Compound	Case	Functional	Remark	Activation enthalpy at 298 K (from separated reactants, singlet path) [kJ/mol]
gas-phase reaction SiCl3(CH2CH2CH3) + Si(OH)(OSiH3)3 → Si(OSiH3)3(OSiCl2(CH2CH2CH3)) + HCl	second reactant: a molecular model of a lone silanol; surface modeled: silica	r²SCAN-D4//ωB97X-D3(BJ)	not checked against measurements; part of the path wasn't followed, so the barrier may be higher	47.1